First-principles data

With sX-LDA, we obtain for La2AsSe (space group P4/mmm, #123) a calculated band gap of 0.00 eV.
Calculations on SnZnP2 (space group P-4m2, #115) (ε_biax = +1.6% in the (001) plane, all other strains zero) with CAM-B3LYP yield a calculated band gap of 3.58 eV. When unstrained SnZnP2 (chalcopyrite, I-42d) is measured, the band gap is 1.6 eV (direct, approximate value).
Calculations on Al4GaP2N3 (space group C2, #5) with DFT-PBEsol yield a calculated band gap of 1.33 eV.
With DFT-r2SCAN, we obtain for ScTiAg8 (space group P4/m) a calculated band gap of 0.00 eV.
Calculations on CdTlFBr2 (space group P21/m, #11) with DD-PBE0 yield a calculated band gap of 4.83 eV.
Calculations on HfCuIn (space group P63mc) with HSEsol yield a calculated band gap of 0.00 eV.
Calculations on Al2Co3Ge2 (space group Immm, #71) (constrained to the Co3Ga2Ge2 lattice) with HSE03 yield a calculated band gap of 0.00 eV.
Calculations on BiSrRbBr6 (space group P312, #149) with DFT-HSE06 yield a calculated band gap of 4.52 eV.
Calculations on Cu2SO (space group Fmmm, #69) with DFT-PBEsol yield a calculated band gap of 0.00 eV.
Calculations on CuPtAsS2 (space group Cmc21, #36) with HISS (remark: doubtful) yield a calculated band gap of 0.97 eV.
Calculations on NaAlS2 (space group P-3m1) with DFT-HSE06 yield a calculated band gap of 3.71 eV.
Calculations on CuBa4NaC2O10 (space group I-42m, #121) (at a pressure of 12 GPa) with DFT-r2SCAN yield a calculated band gap of 1.77 eV.
Calculations on ZnPSe (space group Pmn21, #31) (constrained to the CoPSe lattice) with revTPSS yield a calculated band gap of 0.00 eV.
With DFT-PBEsol, we obtain for SrSb2SnO6 (space group R3, #146) (ε_[0001] = +3%, uniaxial) a calculated band gap of 2.99 eV.
With rev-vdW-DF2, we obtain for Al2Ga2N3P (space group P3m1, #156) (under biaxial strain of -0.8% in the (0001) plane) a calculated band gap of 0.00 eV.
Calculations on CdBeSe2 (space group Pmn21, #31) with HISS+SOC yield a calculated band gap of 2.82 eV.
Calculations on HfTiO4 (space group I41md) (+3.6% uniaxial strain along [001]) with DFT-HSE06 yield a calculated band gap of 3.94 eV. As measured, HfTiO4 (orthorhombic, Pbcn) has an optical gap of 3.42 eV (nanostructure, nanocrystalline sputtered film, allowed indirect transition, optical transmission).
Calculations on InIr2Zr (space group P4/mmm, #123) with DFT-HSE06 yield a calculated band gap of 0.00 eV.
Calculations on Zr2Hf2As (space group P-3m1, #164) with DFT-HSE06 yield a calculated band gap of 0.00 eV.
Calculations on InB3N3P (space group R3m, #160) with evGW@r2SCAN yield a calculated band gap of 1.36 eV.
With WC, we obtain for Lu2AsBi (space group R-3m, #166) (under biaxial strain of +1.2% in the (0001) plane) a calculated band gap of 0.00 eV.
Calculations on MoW3NbC5 (space group P3m1, #156) with DFT-HSE06 yield a calculated band gap of 0.00 eV.
With OFR2, we obtain for Ga3RuCaLi (space group R3m, #160) (ε_biax = +1.5% in the (0001) plane, all other strains zero) a calculated band gap of 0.00 eV.
With DFT-HSE06, we obtain for Al6PAs5 (space group P3m1) a calculated band gap of 2.36 eV.